RPBE on rescaled r²SCAN geometries predicts that the Si-Cl complex (substitutional Si and off-center substitutional Cl on two Ru sites) in Ru [P6<sub>3</sub>/mmc, No. 194] (3.16 Å pair in a 96-site cell, parent sites 2.65 Å apart, no host atom common to both first shells, Cl–Ru coordination number 3) (remark: the same calculation in r2SCAN missed its lab check on indium's pairs in Cu and Ag; may include binding to the vacancy beside Cl; the interaction reaches far, so further shells and periodic images may matter) has a binding energy of the complex (positive if association is favoured) of 0.292 eV.
PBEsol on rescaled r²SCAN geometries gives a pair of carbon and oxygen interstitials in Mo [Im-3m, No. 229] (pair at 2.64 Å in a cell of 108 lattice sites, bridged by 2 host atoms, 6 Mo in the first shell of C, 4 in that of O) (remark: not checked against measurements; the interaction reaches far, so further shells and periodic images may matter) a binding energy of the complex (positive if association is favoured) of 0.376 eV.